DFT results

crystal & functional & remark & result \\
\hline
reaction CH$_{3}$CH* + O* → CH$_{2}$CH* + OH* on the Ru(10$\bar{1}$1) surface & harmonic transition-state theory on RPBE//rev-vdW-DF2 & - & lg(k$_{f}$/s⁻¹) at 200 °C, site-normalised, unit coverages -2.0; lg(k$_{f}$/s⁻¹) at 300 °C, site-normalised, unit coverages 0.5; lg(k$_{f}$/s⁻¹) at 400 °C, site-normalised, unit coverages 2.3; log10 of the reverse rate constant in s⁻¹ at 300 °C, per site at unit coverages 5.5 \\
the reaction BHOH* → BH* + OH* on Mo(321) & harmonic transition-state theory on rev-vdW-DF2 & this method missed its lab check on barriers & log10(k$_{f}$/s⁻¹) at 200 °C 8.8; log10(k$_{f}$/s⁻¹) at 300 °C 9.5; log10(k$_{f}$/s⁻¹) at 400 °C 10.1; log10 of the reverse rate constant in s⁻¹ at 300 °C, per site at unit coverages 3.8 \\